When FNZn2 (phase not stated) is measured, the band gap is 2.8 eV. r2SCANh gives FNZn2 in I41/amd, no. 141 a calculated energy gap of 1.44 eV.
MS1 gives Nb2V2Si4As3P in I4mm a calculated energy gap of 0.00 eV.
DFT (PBEsol) predicts that Rb3SbTe4 in I-43m, no. 217 has an electron effective mass m* of 0.42 m₀.
HSE06 hybrid DFT predicts that CdPb3S4 in Amm2, no. 38 has a calculated minimum direct band gap of 1.444 eV and a reciprocal of the direction-averaged inverse hole effective mass of 0.240 m₀.
DFT (PBEsol) predicts that Ca2MgRu2 in Immm, no. 71 has a ΔEf of 0.09 eV per atom.
DD-PBE0 gives BeCu2I4 in I-42m, no. 121 a calculated energy gap of 3.80 eV.
r2SCAN+D3(BJ) gives AtI3N4Zr4 in P-1, no. 2 a theoretical density of 5.700 g/cm^3, an average nearest-neighbor distance ⟨dNN⟩ of 2.425 Å, an a-axis length of 7.516 Å, a b-axis lattice constant of 8.208 Å and a lattice parameter c of 10.40 Å.
DFT (PBEsol) gives Rh3Ti5 in P4/mmm, no. 123 an average volume per atom of 14.7 Å3/atom.
HSE06+D3(BJ) gives C12H14Ru in P212121, no. 19 (3 GPa) a calculated energy gap of 4.08 eV.
HSE06+D3(BJ) gives Ag4Ga4Se7Te in P3m1, no. 156 (fixed In4Ga4Se7Te cell) a calculated energy gap of 0.00 eV.
PET-OMAD-S (machine-learned potential) gives Mo2Ti2V in R-3m, no. 166 a ΔEf of -0.10 eV per atom.
DFT (PBEsol) predicts that Sc6ZnS2 in P-62c has a N(E) within ~0.4 eV of EF of 1.111 states/eV per atom and a total energy minus that of the P-62m configuration in which 0% of pairs are unlike of -45.86 meV atom⁻¹.